{"formula": "free pair of neutral manganese and iodine atoms", "case": "lowest electronic state found", "xc": "scalar-relativistic r2SCAN", "highest occupied orbital energy (2.2 Å apart) [eV]": -4.45}
{"formula": "an isolated pair of neutral O and S atoms", "case": "lowest electronic state found", "xc": "scalar-relativistic r2SCAN", "highest occupied orbital energy (0.35 Å apart) [eV]": -5.94, "highest occupied orbital energy (0.4 Å apart) [eV]": -5.65, "highest occupied orbital energy (0.45 Å apart) [eV]": -5.36, "highest occupied orbital energy (0.5 Å apart) [eV]": -5.09, "highest occupied orbital energy (0.6 Å apart) [eV]": -4.27, "highest occupied orbital energy (0.7 Å apart) [eV]": -4.83}
{"formula": "free pair of neutral lithium and zirconium atoms", "case": "lowest electronic state found", "xc": "scalar-relativistic r2SCAN", "highest occupied orbital energy (0.35 Å apart) [eV]": -3.51, "highest occupied orbital energy (0.4 Å apart) [eV]": -3.85, "highest occupied orbital energy (0.45 Å apart) [eV]": -3.92, "highest occupied orbital energy (0.5 Å apart) [eV]": -3.87, "highest occupied orbital energy (0.6 Å apart) [eV]": -3.68, "highest occupied orbital energy (0.7 Å apart) [eV]": -3.49}
{"formula": "free pair of neutral helium and tin atoms", "case": "lowest electronic state found", "xc": "scalar-relativistic r2SCAN", "highest occupied orbital energy (0.1 Å apart) [eV]": -5.79, "highest occupied orbital energy (0.125 Å apart) [eV]": -5.83, "highest occupied orbital energy (0.15 Å apart) [eV]": -5.84, "highest occupied orbital energy (0.2 Å apart) [eV]": -5.91, "highest occupied orbital energy (0.25 Å apart) [eV]": -6.17, "highest occupied orbital energy (0.3 Å apart) [eV]": -6.32}
{"formula": "an isolated pair of neutral Si and Ga atoms", "case": "lowest electronic state found", "xc": "scalar-relativistic r2SCAN", "highest occupied orbital energy (1.8 Å apart) [eV]": -4.92, "highest occupied orbital energy (2 Å apart) [eV]": -4.92, "highest occupied orbital energy (2.2 Å apart) [eV]": -5.06}
{"formula": "free pair of neutral hydrogen and iridium atoms", "case": "lowest electronic state found", "xc": "scalar-relativistic r2SCAN", "highest occupied orbital energy (1.3 Å apart) [eV]": -4.84}
{"formula": "free pair of neutral potassium and thallium atoms", "case": "lowest electronic state found", "xc": "scalar-relativistic r2SCAN", "highest occupied orbital energy (0.3 Å apart) [eV]": -4.69, "highest occupied orbital energy (0.35 Å apart) [eV]": -4.19, "highest occupied orbital energy (0.4 Å apart) [eV]": -4.03, "highest occupied orbital energy (0.45 Å apart) [eV]": -1.77, "highest occupied orbital energy (0.5 Å apart) [eV]": -2.99, "highest occupied orbital energy (0.6 Å apart) [eV]": -3.61}
{"formula": "free pair of neutral germanium and bromine atoms", "case": "lowest electronic state found", "xc": "scalar-relativistic r2SCAN", "highest occupied orbital energy (2 Å apart) [eV]": -3.84}
{"formula": "isolated neutral Ne–Ne atom pair", "case": "lowest electronic state found", "xc": "scalar-relativistic r2SCAN", "highest occupied orbital energy (1.4 Å apart) [eV]": -8.42, "highest occupied orbital energy (1.5 Å apart) [eV]": -9.72, "highest occupied orbital energy (1.6 Å apart) [eV]": -10.70, "highest occupied orbital energy (1.8 Å apart) [eV]": -12.00, "highest occupied orbital energy (2 Å apart) [eV]": -12.76, "highest occupied orbital energy (2.2 Å apart) [eV]": -13.22}
{"formula": "an isolated pair of neutral Cr and Ag atoms", "case": "lowest electronic state found", "xc": "scalar-relativistic r2SCAN", "highest occupied orbital energy (1.2 Å apart) [eV]": -4.25, "highest occupied orbital energy (1.3 Å apart) [eV]": -4.01, "highest occupied orbital energy (1.4 Å apart) [eV]": -3.98, "highest occupied orbital energy (1.5 Å apart) [eV]": -3.94, "highest occupied orbital energy (1.6 Å apart) [eV]": -3.89, "highest occupied orbital energy (1.8 Å apart) [eV]": -3.87}
{"formula": "an isolated pair of neutral Sc and Zr atoms", "case": "lowest electronic state found", "xc": "scalar-relativistic r2SCAN", "highest occupied orbital energy (2 Å apart) [eV]": -3.17, "highest occupied orbital energy (2.2 Å apart) [eV]": -3.16}
{"formula": "free pair of neutral phosphorus and yttrium atoms", "case": "lowest electronic state found", "xc": "scalar-relativistic r2SCAN", "highest occupied orbital energy (1.8 Å apart) [eV]": -3.41, "highest occupied orbital energy (2 Å apart) [eV]": -3.90, "highest occupied orbital energy (2.2 Å apart) [eV]": -4.27}
{"formula": "free pair of neutral fluorine and copper atoms", "case": "lowest electronic state found", "xc": "scalar-relativistic r2SCAN", "highest occupied orbital energy (1 Å apart) [eV]": -6.04, "highest occupied orbital energy (1.1 Å apart) [eV]": -6.11, "highest occupied orbital energy (1.2 Å apart) [eV]": -6.13, "highest occupied orbital energy (1.3 Å apart) [eV]": -6.12, "highest occupied orbital energy (1.4 Å apart) [eV]": -6.10, "highest occupied orbital energy (1.5 Å apart) [eV]": -6.07}
{"formula": "an isolated pair of neutral Re and Hg atoms", "case": "lowest electronic state found", "xc": "scalar-relativistic r2SCAN", "highest occupied orbital energy (1.6 Å apart) [eV]": -4.27, "highest occupied orbital energy (1.8 Å apart) [eV]": -3.78, "highest occupied orbital energy (2 Å apart) [eV]": -3.82, "highest occupied orbital energy (2.2 Å apart) [eV]": -4.21, "highest occupied orbital energy (2.4 Å apart) [eV]": -4.24, "highest occupied orbital energy (2.6 Å apart) [eV]": -4.32}
{"formula": "free pair of neutral aluminum and tantalum atoms", "case": "lowest electronic state found", "xc": "scalar-relativistic r2SCAN", "highest occupied orbital energy (2 Å apart) [eV]": -4.07, "highest occupied orbital energy (2.2 Å apart) [eV]": -3.49, "highest occupied orbital energy (2.4 Å apart) [eV]": -3.45}
{"formula": "free pair of neutral argon and arsenic atoms", "case": "lowest electronic state found", "xc": "scalar-relativistic r2SCAN", "highest occupied orbital energy (0.2 Å apart) [eV]": -2.61, "highest occupied orbital energy (0.25 Å apart) [eV]": -4.50, "highest occupied orbital energy (0.3 Å apart) [eV]": -4.30, "highest occupied orbital energy (0.35 Å apart) [eV]": -5.46, "highest occupied orbital energy (0.4 Å apart) [eV]": -4.00, "highest occupied orbital energy (0.45 Å apart) [eV]": -3.07}